Calculated properties

With DFT (r2SCAN), we obtain for a dangling bond on a Ga atom back-bonded to two As and one O, near the interface between Al2O3 and In0.5Ga0.5As(001) terminated by cations (0.5 Å into the In0.5Ga0.5As from interface 1, the upper cation-terminated (001) face of In0.5Ga0.5As against Al2O3, total charge 0, reaction: Ga• + H2 → Ga-H + H) (remark: one path at one site in one model; the released atom ends up bonded, not free; only H's modes are counted; not checked against measurements) a ΔE_ZPE‡ (forward, H) of -0.067 eV, a zero-point energy contribution to the forward reaction barrier for deuterium of -0.047 eV, a zero-point correction to the reverse barrier with hydrogen of -0.122 eV, a ZPE correction to the reverse activation energy (D) of -0.087 eV, a ZPE correction to the reaction energy (H) of 0.056 eV and a ΔZPE of reaction for D of 0.039 eV.
With DFT (r2SCAN), we obtain for a Si dangling orbital (•Si≡Ge2O) in the near-interface region of HfO2/SiO2 on (001)-oriented Si0.75Ge0.25 strained to the Si lattice (0.4 Å into the Si0.75Ge0.25 from interface 4, the lower (001) face of Si0.75Ge0.25 against SiO2, total charge 0, reaction: among the atoms of Si• + H2S, a step that breaks Hf-S and forms Si-S and Hf-H) (remark: one path at one site in one model; a more direct path may be much lower; only H's modes are counted, with one too many at the saddle; not checked against measurements) a ΔE_ZPE‡ (forward, H) of -0.063 eV, a zero-point energy contribution to the forward reaction barrier for deuterium of -0.045 eV, a zero-point correction to the reverse barrier with hydrogen of 0.052 eV, a ZPE correction to the reverse activation energy (D) of 0.037 eV, a ZPE correction to the reaction energy (H) of -0.115 eV and a ΔZPE of reaction for D of -0.082 eV.
With DFT (r2SCAN), we obtain for O vacancy near the amorphous HfO2/amorphous SiO2 interface (0.6 Å into the amorphous HfO2 from interface 2, total charge +1, reaction: H in the O vacancy → the vacancy + H on a nearby anion) (remark: one path at one site in one model; an end point may not be fully relaxed; the end is hardly a minimum; more than one step, with one saddle converged; the path dips below its start; the products have a lower arrangement; only H's modes are counted, with one too many at the saddle; not checked against measurements) a ΔE_ZPE‡ (forward, H) of -0.036 eV, a zero-point energy contribution to the forward reaction barrier for deuterium of -0.025 eV, a zero-point correction to the reverse barrier with hydrogen of -0.038 eV, a ZPE correction to the reverse activation energy (D) of -0.027 eV, a ZPE correction to the reaction energy (H) of 0.002 eV and a ΔZPE of reaction for D of 0.002 eV.
With DFT (r2SCAN), we obtain for an N dangling bond (backed by three Ga) near the interface of Si3N4 on the polar faces of GaN (0.9 Å into the GaN from interface 2, the N face, (000-1), of GaN against Si3N4, total charge 0, reaction: N-H → bare N + H on a nearby anion) (remark: one path at one site in one model; only H's modes are counted; not checked against measurements) a ΔE_ZPE‡ (forward, H) of -0.147 eV, a zero-point energy contribution to the forward reaction barrier for deuterium of -0.104 eV, a zero-point correction to the reverse barrier with hydrogen of -0.136 eV, a ZPE correction to the reverse activation energy (D) of -0.096 eV, a ZPE correction to the reaction energy (H) of -0.011 eV and a ΔZPE of reaction for D of -0.008 eV.
With DFT (r2SCAN), we obtain for near-interface Si dangling bond (back bonds: 2 Si, 1 O) in a HfO2/SiO2/Si(001) stack (0.5 Å into the Si from interface 4, the lower (001) face of Si against SiO2, total charge 0, reaction: Si-H + H2S → Si-SH + H2) (remark: one path at one site in one model; the products have a lower arrangement; only H's modes are counted; not checked against measurements) a ΔE_ZPE‡ (forward, H) of -0.113 eV, a zero-point energy contribution to the forward reaction barrier for deuterium of -0.080 eV, a zero-point correction to the reverse barrier with hydrogen of -0.040 eV, a ZPE correction to the reverse activation energy (D) of -0.028 eV, a ZPE correction to the reaction energy (H) of -0.072 eV and a ΔZPE of reaction for D of -0.051 eV.
With DFT (r2SCAN), we obtain for a Si dangling bond (backed by three Si, a centre of the Pb family) near the interface of model 2 of the SiO2/Si(001) interface (1.1 Å into the Si from interface 1, total charge 0, reaction: Si-H → H in one of that atom's back bonds) (remark: one path at one site in one model; only H's modes are counted, with one too many at the saddle; the same calculation in HSE06 missed its lab check) a ΔE_ZPE‡ (forward, H) of -0.026 eV, a zero-point energy contribution to the forward reaction barrier for deuterium of -0.019 eV, a zero-point correction to the reverse barrier with hydrogen of -0.007 eV, a ZPE correction to the reverse activation energy (D) of -0.005 eV, a ZPE correction to the reaction energy (H) of -0.019 eV and a ΔZPE of reaction for D of -0.014 eV.
Calculations on O vacancy near the amorphous ZrO2/amorphous Al2O3 interface (1.9 Å into the amorphous Al2O3 from interface 1, total charge +1, reaction: H in the O vacancy → the vacancy + H on a nearby anion) with DFT (r2SCAN) (remark: one path at one site in one model; the reactants have a lower arrangement; the products have a lower arrangement; only H's modes are counted; not checked against measurements) yield a ΔE_ZPE‡ (forward, H) of -0.055 eV, a zero-point energy contribution to the forward reaction barrier for deuterium of -0.039 eV, a zero-point correction to the reverse barrier with hydrogen of -0.154 eV, a ZPE correction to the reverse activation energy (D) of -0.109 eV, a ZPE correction to the reaction energy (H) of 0.099 eV and a ΔZPE of reaction for D of 0.070 eV.
Calculations on a regular Si-O bond near the interface of amorphous SiO2 on amorphous InGaZnO4 (model 2) (2.1 Å into the amorphous SiO2 from interface 1, total charge 0, reaction: Si-O + NH3 → Si-NH2 + H-O) with DFT (r2SCAN) (remark: one path at one site in one model; may include a change elsewhere in the stack; only H's modes are counted, with one too many at the saddle; not checked against measurements) yield a ΔE_ZPE‡ (forward, H) of -0.070 eV, a zero-point energy contribution to the forward reaction barrier for deuterium of -0.050 eV, a zero-point correction to the reverse barrier with hydrogen of -0.039 eV, a ZPE correction to the reverse activation energy (D) of -0.027 eV, a ZPE correction to the reaction energy (H) of -0.032 eV and a ΔZPE of reaction for D of -0.022 eV.